Simulation summary

When SrCd2As2 [P-3m1] is calculated with HSE06, the computed least direct gap is 0.87 eV.